1. CaTiO3 perovskite with 2 Ca→K and 2 Ti→Ta substitutions per 8 formula units, 1 SQS, stress = 0, SG Cc, pseudocubic a ≤ b ≤ c: PBEsol on r2SCAN+rVV10 geometries (remark: not checked against measurements) average BEC of K along a 1.19 e, bb component of the Born effective charge tensor averaged over K sites 1.19 e, average Born effective charge of K along the c axis 1.15 e, average BEC of Ca along a 2.47 e, bb component of the Born effective charge tensor averaged over Ca sites 2.47 e, average Born effective charge of Ca along the c axis 2.55 e